trigonal AlF9Sc2 (P-3m1, #164) by PBEsol (remark: doubtful) -> me* 3.26 m_0